Calculated properties

| crystal | symmetry | system | method | remark | result |
|---|---|---|---|---|---|
| GdVO4 | I41/amd | Si substituting for O, 12.5% Si | PBEsol | doubtful: the cells may differ in a second way, such as a distortion that only some of them made, so their differences needn't come from the stated change | mean distance between the dopant and the closest atom 1.747 Å |
| La2Pt3PdSn2 | P3m1 | (11-20) surface, 9.2 Å film | r²SCAN | - | E_vac − E_F 3.66 eV |
| (100) PtSiS surface | Pca21 | 5.8 Å thick film | WC | doubtful: it includes the strain energy of another functional's geometry | surface energy 0.76 J m⁻² |
| BaCu6SeTe6 | P2 | antimony incorporated on the tellurium sublattice (site 2 of 4), substituted fraction x = 1/12 | BEEF-vdW | doubtful: it includes the strain energy of another functional's geometry | substitutional energy 0.73 eV |
| Mo2Ir5Pt | Amm2 | neutral molybdenum vacancy (site 1 of 2), 32-atom supercell | SCAN+rVV10 | - | density of electronic states g(E) within roughly 0.4 eV on either side of the Fermi level 0.585 states/eV per atom |
| Fe5Co | P-3m1 | - | HSE06 | - | calculated electronic band gap 0.00 eV |
| PbCd2Te3 | Pmn21 | neutral cadmium-on-tellurium antisite defect (next to 1 Cd and 3 Pb), 24-atom supercell, elemental reference states | r²SCAN | - | E_f 1.98 eV |
| (110) Mg5LaAg4 surface | P4/mmm | 9.3 Å thick film | r2SCAN+D3(BJ)+SOC | - | density of electronic states g(E) within roughly 0.2 eV on either side of the Fermi level 0.485 states/eV per atom |
| NbMo7 | R-3m | tantalum incorporated on the niobium sublattice, substituted fraction x = 1/4 | HSE06 | - | substitutional energy -0.14 eV |
| Ba3MgY3Se8 | R-3m | neutral selenium self-interstitial, 30-atom supercell, elemental reference states | r²SCAN | - | E_f 0.48 eV |
| HfNbMn2 | P4/mmm | (110) surface, 4.3 Å film | PBEsol | - | density of electronic states g(E) within roughly 0.2 eV on either side of the Fermi level 1.355 states/eV per atom; spin polarisation near the Fermi level -39.71 %; largest local magnetic moment (spin contribution) 1.734 μB |
| Nb5W2Mo5 | C2/m | - | HSE06 | - | density of electronic states g(E) within roughly 0.4 eV on either side of the Fermi level 0.494 states/eV per atom |